DFT-r2SCAN run on BaSr2Mn2Si4O14 (C2) finished: calculated smallest valence-to-conduction band separation at the same k-point = 1.74 eV
DFT-r2SCAN run on Hf2ZrN2 (R-3m) finished: formation energy = -1.6 eV/atom
DFT-PBEsol run on NpPd7(111) surface (Fm-3m) finished: γ_surf = 1.6 J/m²
DFT-r2SCAN run on Ni2CuB (Cmcm) finished: formation energy = -0.1 eV/atom
r2SCAN, from the optical spectrum run on TlTcO3 (Pm-3m) finished: ħω_p (Drude) = 3.18 eV
r2SCAN+U run on α-NaFeO2 (R-3m) finished: modulus of rigidity (G) = 81 GPa, E = 200 GPa
Boltzmann equation in r2SCAN+U run on CuNiMnO4 (P4322), temperature: 300, grain: 20 (remark: without scattering by spins) finished: Tr(κph)/3 at 300 K from the phonon Boltzmann equation at the r2SCAN+U level = 5.58 W/(m K), r2SCAN+U BTE phonon thermal conductivity κph in the direction of poorest heat conduction at 300 K = 4.60 W/(m K), ratio of maximum to minimum directional lattice thermal conductivity at 300 K from the Boltzmann transport equation with r2SCAN+U = 1.64, average κ_lat (r2SCAN+U, 300 K, grain size 20 nm) = 2.55 W/(m K)
r2SCAN+rVV10 run on tetragonal SnP finished: crystallographic density Dx = 5.63 g/cm3, E_compound − E_competing phases = 16 meV/atom, cohesive energy = 3.55 eV/atom, total DOS at the Fermi energy = 0.24 per eV per atom; vs experiment: density 5.68 g/cm³ (GeP type, tetragonal, high-pressure phase quenched to ambient, powder X-ray diffraction)
DFT-r2SCAN run on SrNiGe (Pnma) finished: incompressibility = 52 GPa
r2SCAN+U run on inverse spinel NiFe2O4 (Imma) finished: average linear thermal expansion coefficient at 300 K from r2SCAN+U in the full quasi-harmonic approximation = 6.0 ppm/K, fraction of the positive contribution to thermal expansion canceled by modes with negative Grüneisen parameters at 300 K (r2SCAN+U) = 3 %; vs experiment: NiFe2O4 (spinel, Fd-3m): linear thermal expansion coefficient 10 10⁻⁶/K
full matrix elements in PBEsol, on HSE06's bands run on Ti3GeO8 (C222) finished: hole mobility calculated with full matrix elements = 6 cm²/Vs
DFT-r2SCAN run on CaTh4Bi5(105) surface (Immm) finished: γ_surf = 0.5 J/m²